Computed values

GGA-PBEsol gives rhombohedral NiCuAl2 (No. 160) (remark: doubtful) an average band velocity magnitude at EF of 4.959 10⁵ m/s.
PBEsol+D3(BJ) gives cubic AgIn (No. 221) (remark: doubtful) an average band velocity magnitude at EF of 11.76 10⁵ m/s.
GGA-PBEsol predicts that trigonal HfMoN2 (No. 164) (remark: doubtful) has an average band velocity magnitude at EF of 3.478 10⁵ m/s.
GGA-PBEsol gives cubic Ag3Zn (No. 221) (at the lattice parameters of Hg3Zn) (remark: doubtful) an average band velocity magnitude at EF of 10.43 10⁵ m/s.
r²SCAN predicts that hcp Nb (No. 194) (remark: doubtful) has an average band velocity magnitude at EF of 4.797 10⁵ m/s.
GGA-PBE predicts that trigonal TiCrTe2 (No. 164) has an average band velocity magnitude at EF of 2.505 10⁵ m/s, a spin polarisation near the Fermi level of 4.01 % and a largest local spin magnetic moment μ_spin of 3.594 μ_B.
LDA predicts that tetragonal CoNiSnSi (No. 99) has an average band velocity magnitude at EF of 3.482 10⁵ m/s.
revTPSS predicts that Mg2PdZn (P4/mmm) (+1% uniaxial strain along [001], other dimensions held) (remark: doubtful) has an average band velocity magnitude at EF of 9.437 10⁵ m/s.
WC gives L11 NiCu (ε_[1-100] = -1.6%, uniaxial) an average band velocity magnitude at EF of 3.678 10⁵ m/s.
PW91 predicts that hcp Pd (No. 194) has an average band velocity magnitude at EF of 2.361 10⁵ m/s.
r²SCAN gives cubic MgLa3 (No. 221) (remark: doubtful) an average band velocity magnitude at EF of 3.673 10⁵ m/s.
r²SCAN predicts that hexagonal NbP (No. 194) (starting from the NiAs-type structure) (remark: doubtful) has an average band velocity magnitude at EF of 3.012 10⁵ m/s.